First-principles data

| compound | case | functional | remark | result |
|---|---|---|---|---|
| amorphous Al2O3 surface bearing 7.2 OH groups per nm² | reaction O-[C4H12NSi]* + AlMe2(OiPr) → O-AlMe(OiPr)* + [C4H12NSi]Me (AlMe2(OiPr) = isopropoxodimethylaluminium) at a full inhibitor layer of bis(dimethylamino)dimethylsilane (bound by SiMe2(NMe2)2 + H* → SiC4H12N* + C2H7N; 1.8 per nm²), in-plane cell area 1.11 nm² | r²SCAN+rVV10 | one patch of a glass that a learned potential made; the slab has a lower form | transition-state Bader charge of the reacting O atom -1.70 e; transition-state Bader charge of the reacting Si atom 3.03 e; transition-state Bader charge of the reacting Al atom 2.50 e; transition-state Bader charge of the reacting C atom -0.67 e |
| monoclinic P21/c ZrO2 co-doped with Gd (12.5%) and Nb (12.5%) on the cation sublattice | fully relaxed, single Zr24Gd4Nb4O64 SQS | r²SCAN+rVV10 | not checked against measurements; 4f levels left out | theoretical energy gap (counting any defect levels) 3.35 eV |
| gaseous Co(OAc)2 | name: bis(acetato)cobalt | ωB97M-V//ωB97X-D3(BJ) | - | ground state multiplicity M 4 |
| AlH(N(CH3)2)2 adsorbed on Al-terminated Al3Ta(110) | - | detailed balance with unit sticking on r²SCAN+rVV10//rev-vdW-DF2 | the same calculation in rev-vdW-DF2 missed its lab check on binding energies | lg(k_des/s⁻¹) at T = 200 °C -14.6; lg(k_des/s⁻¹) at T = 300 °C -8.7; lg(k_des/s⁻¹) at T = 400 °C -4.5 |
| monoclinic (P21/c) Hf0.5Zr0.5O2 with Sc on 6.25% of the cation sites and compensating vacancies on 1.56% of the O sites | clamped to the polar phase's (001) plane at +2% biaxial strain, in its own lowest orientation, one quasi-random Hf15Zr15Sc2O63 cell | LDA | not checked against measurements | mean strain-clamped static permittivity, electronic plus ionic 18.1; clamped out-of-plane static permittivity, with the long and twofold axes both in the film plane 20.3; average ion-clamped dielectric constant ε∞ 5.07; lowest principal static κ at fixed strain 15.5; intermediate principal clamped static permittivity ε^S 18.4; ε_max^S (static, largest principal value) 20.3 |
| Si–N bond cleavage in Si(NHSiH3)2(OH)-NHSiH3 (silicon nitride cluster model) via acid hydrolysis with aqueous H3O⁺ | with 3 extra explicit water molecules and 1 M etchant, via an associative route | B3LYP-D4/C-PCM | this method missed its lab check; ωB97M-V's Si-N barriers are far below those from measured etch rates | Gibbs free energy at 25 °C of the upper point relative to the lower point (points taken from the ωB97M-V barrier) 54.3 kJ/mol |
| (CH3)3CNH2 adsorbed on Si-terminated tetragonal WSi2(112) | - | rev-vdW-DF2 | this method missed its lab check on binding energies | free energy of adsorption with harmonic vibrational contributions at 200 °C and 10 Pa -0.06 eV; free energy of adsorption with harmonic vibrational contributions at 300 °C and 10 Pa 0.20 eV; free energy of adsorption with harmonic vibrational contributions at 400 °C and 10 Pa 0.46 eV |
| Ge(GeH3)(SiH3)(OH)-SiH3 + H2O2 reaction in water (Ge–Si bond oxidation, cluster model of SiGe) | 3 additional explicit water molecules, 1 M etchant, stepwise oxidation | LC-ωPBE-D3(BJ)/SMD//B3LYP-D4 | this method missed its lab check; no saddle was found, so a constrained structure stands in for it | Gibbs energy of the Ge–Si cleavage transition state (TS2) at 25 °C measured from the reactants at infinite separation 79.1 kJ/mol |